Computed values

r2SCAN predicts that orthorhombic barium chromate (space group Cmcm) has a mean net atomic charge of Ba from Bader analysis of 1.70 e, a mean net atomic charge of Cr from Bader analysis of 2.18 e and a mean net atomic charge of O from Bader analysis of -0.97 e.

r2SCAN+rVV10 gives Rb4FeS4 (space group P42/nmc) a mean net atomic charge of Rb from Bader analysis of 0.80 e, a mean net atomic charge of Fe from Bader analysis of 1.13 e and a mean net atomic charge of S from Bader analysis of -1.09 e.